WS<sub>2</sub> (tungsten disulfide), Sb<sub>S</sub> center in a sheet, -2% in-plane biaxial strain, 1 in 24 substituted by DFT (PBE) -> substitutional energy 2.71 eV
ordered Cd<sub>2</sub>Sn<sub>0.5</sub>Si<sub>0.5</sub>O<sub>4</sub> (No. 12) by DFT (PBEsol) (remark: doubtful) -> direction-averaged hole mass m<sub>h</sub> (harmonic mean) 1.646 m0
B11 TiAg (No. 129) by DFT-LDA -> N(E) within ~0.4 eV of E<sub>F</sub> 0.597 states/eV per atom
YAl5N6 (P3m1), Ge substituting for Al (site 2 of 5), 1 in 15 by optB88-vdW -> cell spin magnetic moment 0.920 μ_B, maximum site-projected spin moment 0.191 μ_B
Al<sub>2</sub>Ge<sub>2</sub>O<sub>7</sub> (No. 15), (001)-oriented surface, slab thickness = 4.6 Å by PBE0@PBE -> CBM depth below vacuum 2.51 eV
Li4NiPdAs4 (C2/m), (100) surface, 18.9 Å film by DFT (PBEsol) -> mean NN distance 2.515 Å, distance between the top and bottom atomic planes of the slab 17.10 Å, shortest interatomic contact 2.371 Å
BAlN2, (11-20) film, about 9 Å thick (on the ordered crystal's own axes), with In for the outermost Al by DFT (PBEsol) -> CBM depth below vacuum 3.40 eV
Li3SbS3 (R-3), neutral H interstitial, 28-atom cell by revPBE -> cell spin magnetic moment 1 μ_B, maximum site-projected spin moment 0.217 μ_B
Ti2SiGe (Cmmm), Nb substituting for Ti, 25% Nb by DFT (PBEsol) -> lattice parameter a 3.606 Å, unit-cell edge length b 4.488 Å, c-axis lattice parameter 7.508 Å, ⟨d<sub>NN</sub>⟩ (dopant site, 12-fold coordination) 2.813 Å, relative change in volume per atom 2.287 %
LaIrGe3 (I4mm), (100) surface, 6.6 Å film by DFT (PBEsol) -> surface energy σ 1.17 J/m^2
ordered Hf<sub>0.5</sub>Zr<sub>0.5</sub>PI, isolated sheet by WC -> ionization potential 5.49 eV
Ru<sub>3</sub>Ga (No. 194), (0001)-oriented surface, slab thickness = 10.8 Å by DFT (PBEsol) -> N(E) within ~0.2 eV of E<sub>F</sub> 1.315 states/eV per atom
1T-PtSSe, isolated sheet, 5 monolayers by PBE+D3(BJ) -> cleaving energy 0.76 J/m^2
ordered Ba<sub>0.5</sub>Sr<sub>0.5</sub>ZrO<sub>3</sub> (No. 225) by DFT (PBEsol) -> atomic volume 14.4 Å³/atom
ZrSn<sub>2</sub>Se<sub>6</sub> (No. 12), isolated sheet, 2 monolayers by rev-vdW-DF2 -> mean NN distance 2.714 Å, z<sub>max</sub> − z<sub>min</sub> of the atomic positions 9.409 Å, mean interlayer spacing ⟨d⟩ 6.172 Å
In2Ga2P3As (Cm) by MACE-MPA-0+D3(BJ) (machine-learned potential) -> atomic volume 23.7 Å³/atom
MnFeCo3Ni3 (P-4m2) by r2SCAN meta-GGA -> N(E) within ~0.4 eV of E<sub>F</sub> 0.757 states/eV per atom, spin polarization near the Fermi level -55.36 %, maximum site-projected spin moment 3.425 μ_B
NiCuAl<sub>2</sub> (No. 123) by PW91 -> N(E) within ~0.2 eV of E<sub>F</sub> 0.224 states/eV per atom, average electron speed at the Fermi level 8.821 10⁵ m/s
GaAl2BN4 (Pm) by rev-vdW-DF2 -> calculated maximum gap around the Fermi energy 2.317 eV, calculated E<sub>LUMO</sub> − E<sub>HOMO</sub> 2.317 eV
BaMgSi (P4/nmm) by r2SCAN+rVV10 (remark: doubtful: it includes the strain energy of another functional's geometry) -> heat of formation -0.49 eV/atom
HfPdSi (No. 62), (010)-oriented surface, slab thickness = 3.9 Å by SevenNet-l3i5 (machine-learned potential) -> surface energy σ 1.80 J/m^2
Fe<sub>7</sub>Co (No. 229), Ni<sub>Co</sub> center, substitution level 1/4 by DFT (PBEsol) -> lattice parameter a 5.595 Å, ⟨d<sub>NN</sub>⟩ (dopant site, 8-fold coordination) 2.438 Å, relative change in volume per atom 0.121 %
K<sub>4</sub>ZnAs<sub>2</sub> (No. 166), (11-20)-oriented surface, slab thickness = 5.7 Å by PBE0@PBE -> calculated minimum direct band gap 1.734 eV
In3AlGa2P3As3 (P31m), (10-10) surface, 18.5 Å film by r2SCAN meta-GGA (remark: doubtful: it includes the strain energy of another functional's geometry) -> surface energy σ 0.48 J/m^2
SnS<sub>2</sub> (tin disulfide) (No. 122), (110)-oriented surface, slab thickness = 15.2 Å by DFT (PBE) -> ionization potential 6.57 eV [lab value: SnS2 (P-3m1): ionisation energy 6.44 eV (single crystal, 300 K, slight surface contamination, possible band bending, XPS)]
ordered ZnS<sub>0.6</sub>Te<sub>0.4</sub> (No. 5), (100)-oriented surface, slab thickness = 17.8 Å by HSE06@PBE -> calculated minimum direct band gap 2.039 eV
ordered Ba<sub>0.5</sub>Sr<sub>0.5</sub>O, (11-20)-oriented film, ~8 Å thick ({110} of the parent cubic lattice), outermost Ba replaced by Mg by HSE06@PBE -> calculated energy band gap 3.04 eV
CoAl4 (I4/m) by DFT (PBEsol) -> lattice parameter a 6.074 Å, c-axis lattice parameter 3.777 Å, density 3.977 g/cc, mean NN distance 2.644 Å, shortest interatomic contact 2.635 Å
halite (sodium chloride), (110)-oriented surface, slab thickness = 15.8 Å by MACE-MPA-0 (machine-learned potential) -> surface energy σ 0.36 J/m^2 [lab value: NaCl (Fm-3m): surface energy 0.3 J/m² (experimental)]
ReSTe (P63mc) by DFT (PBE) (remark: doubtful: it includes the strain energy of another functional's geometry) -> heat of formation 0.00 eV/atom
KLiSe (No. 129), Cd<sub>Li</sub> center, substitution level 1/16 by B3LYP+D4 -> calculated maximum gap around the Fermi energy 2.658 eV, calculated E<sub>LUMO</sub> − E<sub>HOMO</sub> 0.472 eV
CeBaNaAsO6 (F-43m), neutral Na antisite on the Ce site (NaCe), 40-atom cell, from the pure elements by TPSS (remark: doubtful: it includes the strain energy of another functional's geometry) -> E<sub>form</sub> 9.48 eV